Simulation summary

Ca2Ni6SnC (space group R-3m, #166), (0001) biaxial strain, ε = -1.2% / r²SCAN / (0001) out-of-plane strain 1.173 %
Pb7SiC4 (space group P3m1) / HSE12 / mean density of states in a window of roughly ±0.4 eV centred on EF 0.239 states/eV per atom
InSeCl7 (space group P1, #1) / HSE06+D3(BJ) / calculated smallest direct gap 4.104 eV
Ga2AlB2N5 (space group Imm2, #44) / HSE06+BSE / optical reflectivity at a wavelength of 589 nm 15.79 % / refractive index at 589 nm 2.319
Li2Ba7Sn2P12O40 (space group P-1, #2) / r²SCAN (remark: doubtful) / hole eff. mass (directional harmonic avg.) 4.725 m_e
Mg2AlSi2 (space group Immm, #71), uniaxial strain ∥ [010]: -0.8% / GGA-PBEsol / mean density of states in a window of roughly ±0.2 eV centred on EF 0.347 states/eV per atom / energy relative to the unstrained structure 0.604 meV per atom / uniaxial tensile stress (negative in compression) -1.425 GPa
Mg3Hg2STe4 (space group R3m, #160), uniaxial strain ∥ [1-100]: +1% / r²SCAN / energy relative to the unstrained structure 0.412 meV per atom / uniaxial tensile stress (negative in compression) 0.412 GPa
FeNi2Te4 (space group C2/m, #12) / GGA-PBEsol / total magnetic moment per atom 0.05 μ_B/atom